Si3H8 adsorbed on Si/Ti-terminated Ti5Si3(0001) / rev-vdW-DF2 (remark: the program warned about an electronic state) / smallest bond length between Si of the adsorbate and Ti of the surface 2.56 Å / smallest bond length between H of the adsorbate and Ti of the surface 1.85 Å / d_max(Si-H) within the adsorbate 1.68 Å / longest intra-adsorbate Si-Si bond length 2.38 Å
SiICH₃ adsorbed on the Si-terminated C54 TiSi₂(111) surface / rev-vdW-DF2 / smallest bond length between Si of the adsorbate and Ti of the surface 2.52 Å / shortest Si_ads–Si_surf distance 2.53 Å / internal C-H bond length of the adsorbate 1.10 Å / internal C-Si bond length of the adsorbate 1.89 Å / internal Si-I bond length of the adsorbate 2.56 Å